Computed values

* amorphous HfO2 with 6.7 OH per 100 Å² of surface, (cyclopentadienyl)tris(dimethylamido)hafnium adsorbed on a full inhibitor layer of trimethoxy(phenyl)silane (bound by SiPh(OMe)3 + H* → SiC8H11O2* + CH4O; 2.5 per nm²), 1.19 nm² cell: r²SCAN+rVV10 (remark: one patch of a glass that a learned potential made) shortest H–O distance between the molecule and an inhibitor (H in the molecule, O in the inhibitor) 2.28 Å, h(Hf) of the precursor above the uppermost heavy atom of the unperturbed layer 1.8 Å, total Bader charge of the adsorbed molecule 0.01 e
* amorphous SiO2 with 4.1 OH per 100 Å² of surface, tricarbonyl(trimethylenemethane)ruthenium adsorbed on a full inhibitor layer of benzoic acid (bound by PhCOOH + OH* → C7H5O2* + H2O; 3.4 per nm²), less one molecule per cell,, 1.45 nm² cell: r²SCAN+rVV10 (remark: one patch of a glass that a learned potential made; the slab has a lower form) shortest H–O distance between the molecule and an inhibitor (H in the molecule, O in the inhibitor) 2.39 Å, h(Ru) of the precursor above the uppermost heavy atom of the unperturbed layer -0.8 Å, total Bader charge of the adsorbed molecule -0.01 e
* disordered RuO2 layer on Ru(0001), with 3.8 OH per nm² (a model of ruthenium's native oxide), tricarbonyl(trimethylenemethane)ruthenium adsorbed on a full inhibitor layer of acetylacetone (enol) (bound by Hacac + OH* → C5H7O2* + H2O; 2.5 per nm²), 1.57 nm² cell: r²SCAN+rVV10 (remark: one patch of a glass that a learned potential made) shortest H–O distance between the molecule and an inhibitor (H in the molecule, O in the inhibitor) 2.40 Å, h(Ru) of the precursor above the uppermost heavy atom of the unperturbed layer -0.5 Å, total Bader charge of the adsorbed molecule -0.02 e
* TiN(100) (clean surface), tricarbonyl(trimethylenemethane)ruthenium adsorbed on a full inhibitor layer of methanesulfonic acid (bound by MeSO3H → CH3SO3* + ½ H2; 5.6 per nm²), 1.78 nm² cell: r²SCAN+rVV10 (remark: its electronic state is in doubt) shortest H–O distance between the molecule and an inhibitor (H in the molecule, O in the inhibitor) 2.51 Å, h(Ru) of the precursor above the uppermost heavy atom of the unperturbed layer 4.1 Å, total Bader charge of the adsorbed molecule 0.00 e